formula & space group & system & method & single-atom spring constant k$_{max}$ along the stiffest direction with all other atoms clamped [eV/Å²] & second-largest eigenvalue of the single-atom Hessian (all other atoms frozen) [eV/Å²] & on-site force constant along the softest direction (all other atoms fixed) [eV/Å²] \\
\hline
diamond-cubic germanium & #227 & substitutional O atom, at the measured lattice, charge -1, C2v symmetry, atom: the defect's O, with 2 Ge as neighbours & r2SCAN meta-GGA & 22.9 & 3.39 & 0.56 \\
monoclinic ZrO2 & P21/c & interstitial O, charge -2, C1 symmetry, atom: the defect's O, with 3 Zr and 4 O as neighbours & r2SCAN meta-GGA & 19.1 & 16.5 & 6.37 \\
HfZrO4 & Pc & Si on Hf's site next to Si on Hf's site, polar orthorhombic phase, Hf and Zr in alternate (001) planes, charge 0, C1 symmetry, atom: the defect's Si with the longer distance to its nearest O, with 5 O as neighbours & r2SCAN meta-GGA & 28.3 & 25.1 & 17.6 \\
hexagonal gallium nitride & - & B-for-Ga substitution, charge +1, C3v symmetry, atom: the defect's B, with 3 N as neighbours & r2SCAN meta-GGA & 25.7 & 24.9 & 14.4 \\
beta-silicon carbide & - & P-for-Si substitution neighboring a B-for-Si substitution, 3C polytype, charge 0, Cs symmetry, atom: the defect's P, with 4 C as neighbours & r2SCAN meta-GGA & 30.1 & 30.0 & 28.3 \\